First-principles data

We ran a relaxation time of 10 fs in r2SCAN with spin-orbit coupling on CsK2Sb (Fm-3m) (temperature: 600, doping: 21) and found that its peak thermoelectric power factor (PF) for electrons at 600 K with a constant relaxation time of 10 fs is 27.5 μW/(cm K²) and its maximum p-type power factor at 600 K (τ = 10 fs) is 40.9 μW/(cm K²). When RbK2Au3As2 (R-3m, no. 166) is calculated with Boltzmann transport at a constant relaxation time (r2SCAN's bands fitted to HSE06's, with spin-orbit coupling), the peak thermoelectric power factor (PF) for electrons at 600 K with a constant relaxation time of 10 fs is 36.3 μW/(cm K²), the n-type PF_max (best axis, 600 K, τ = 10 fs) is 43.4 μW/(cm K²), the maximum p-type power factor at 600 K (τ = 10 fs) is 31.6 μW/(cm K²), the (S²σ)_max for hole doping along the highest-PF axis (CRTA, τ = 10 fs, T = 600 K) is 47.9 μW/(cm K²), the n-type conductivity mass at 600 K and a doping level of 10²⁰ cm⁻³ is 0.33 m_0 and the n-type Seebeck coefficient S (CRTA, n = 10²⁰ cm⁻³, T = 600 K) is -130 μV/K. We ran a relaxation time of 10 fs in r2SCAN with spin-orbit coupling on CsNbF6 (cesium hexafluoroniobate) (R-3, no. 148) (temperature: 600, doping: 21) and found that its peak thermoelectric power factor (PF) for electrons at 600 K with a constant relaxation time of 10 fs is 2.4 μW/(cm K²) and its maximum p-type power factor at 600 K (τ = 10 fs) is 8.0 μW/(cm K²). When LiBaP (P63/mmc) (temperature: 600, doping: 20) is calculated with a relaxation time of 10 fs in r2SCAN with spin-orbit coupling, the peak thermoelectric power factor (PF) for electrons at 600 K with a constant relaxation time of 10 fs is 42.8 μW/(cm K²) and the maximum p-type power factor at 600 K (τ = 10 fs) is 26.3 μW/(cm K²). We ran a relaxation time of 10 fs in r2SCAN with spin-orbit coupling on SrMgSbH (P3m1, no. 156) (temperature: 600, doping: 20) and found that its peak thermoelectric power factor (PF) for electrons at 600 K with a constant relaxation time of 10 fs is 51.4 μW/(cm K²) and its maximum p-type power factor at 600 K (τ = 10 fs) is 19.5 μW/(cm K²). We ran r2SCAN with spin-orbit coupling on β-platinum(IV) oxide (Pnnm, no. 58) (temperature: 600, doping: 21) and found that its peak thermoelectric power factor (PF) for electrons at 600 K with a constant relaxation time of 10 fs is 78.1 μW/(cm K²), its n-type PF_max (best axis, 600 K, τ = 10 fs) is 82.0 μW/(cm K²), its conductivity effective mass m*c at 600 K for a hole concentration of 10²¹ cm⁻³ is 2.20 m_0, its maximum p-type power factor at 600 K (τ = 10 fs) is 65.8 μW/(cm K²) and its (S²σ)_max for hole doping along the highest-PF axis (CRTA, τ = 10 fs, T = 600 K) is 93.5 μW/(cm K²). When KAg3TiSe4 (P-43m, no. 215) is calculated with a relaxation time of 10 fs in r2SCAN with spin-orbit coupling, the peak thermoelectric power factor (PF) for electrons at 600 K with a constant relaxation time of 10 fs is 19.1 μW/(cm K²) and the maximum p-type power factor at 600 K (τ = 10 fs) is 36.8 μW/(cm K²). When SnS2 (I-42d) (temperature: 600, doping: 20) is calculated with a relaxation time of 10 fs in r2SCAN with spin-orbit coupling, the peak thermoelectric power factor (PF) for electrons at 600 K with a constant relaxation time of 10 fs is 5.8 μW/(cm K²) and the maximum p-type power factor at 600 K (τ = 10 fs) is 42.0 μW/(cm K²). We ran Boltzmann transport at a constant relaxation time (r2SCAN's bands fitted to HSE06's, with spin-orbit coupling) on LuCuTe2 (R3m) and found that its peak thermoelectric power factor (PF) for electrons at 600 K with a constant relaxation time of 10 fs is 38.4 μW/(cm K²), its n-type PF_max (best axis, 600 K, τ = 10 fs) is 48.1 μW/(cm K²), its maximum p-type power factor at 600 K (τ = 10 fs) is 11.4 μW/(cm K²), its (S²σ)_max for hole doping along the highest-PF axis (CRTA, τ = 10 fs, T = 600 K) is 13.5 μW/(cm K²), its n-type conductivity mass at 600 K and a doping level of 10²⁰ cm⁻³ is 0.44 m_0 and its n-type Seebeck coefficient S (CRTA, n = 10²⁰ cm⁻³, T = 600 K) is -226 μV/K. When PtUO4 (Immm) (temperature: 600, doping: 20) is calculated with a relaxation time of 10 fs in r2SCAN with spin-orbit coupling, the peak thermoelectric power factor (PF) for electrons at 600 K with a constant relaxation time of 10 fs is 13.4 μW/(cm K²) and the maximum p-type power factor at 600 K (τ = 10 fs) is 35.7 μW/(cm K²). We ran a relaxation time of 10 fs in r2SCAN with spin-orbit coupling on NiHfS2 (P3m1, no. 156) (temperature: 600, doping: 21) and found that its peak thermoelectric power factor (PF) for electrons at 600 K with a constant relaxation time of 10 fs is 72.8 μW/(cm K²) and its maximum p-type power factor at 600 K (τ = 10 fs) is 11.8 μW/(cm K²). When RbPbSb (Imm2) (temperature: 600, doping: 20) is calculated with a relaxation time of 10 fs in r2SCAN with spin-orbit coupling, the peak thermoelectric power factor (PF) for electrons at 600 K with a constant relaxation time of 10 fs is 85.7 μW/(cm K²) and the maximum p-type power factor at 600 K (τ = 10 fs) is 51.1 μW/(cm K²). When Cs2AuBi (Cmcm) (temperature: 600, doping: 19) is calculated with a relaxation time of 10 fs in r2SCAN, the peak thermoelectric power factor (PF) for electrons at 600 K with a constant relaxation time of 10 fs is 35.6 μW/(cm K²) and the maximum p-type power factor at 600 K (τ = 10 fs) is 16.0 μW/(cm K²). We ran a relaxation time of 10 fs in r2SCAN with spin-orbit coupling on ScSeCl (Pmmn, no. 59) (temperature: 600, doping: 21) and found that its peak thermoelectric power factor (PF) for electrons at 600 K with a constant relaxation time of 10 fs is 44.2 μW/(cm K²) and its maximum p-type power factor at 600 K (τ = 10 fs) is 15.1 μW/(cm K²). We ran a relaxation time of 10 fs in r2SCAN with spin-orbit coupling on KLi3TiSe4 (P-43m, no. 215) (temperature: 600, doping: 21) and found that its peak thermoelectric power factor (PF) for electrons at 600 K with a constant relaxation time of 10 fs is 23.4 μW/(cm K²) and its maximum p-type power factor at 600 K (τ = 10 fs) is 28.1 μW/(cm K²). We ran a relaxation time of 10 fs in r2SCAN with spin-orbit coupling on RbNbCl6 (F-43m, no. 216) (temperature: 600, doping: 21) and found that its peak thermoelectric power factor (PF) for electrons at 600 K with a constant relaxation time of 10 fs is 30.5 μW/(cm K²) and its maximum p-type power factor at 600 K (τ = 10 fs) is 40.2 μW/(cm K²).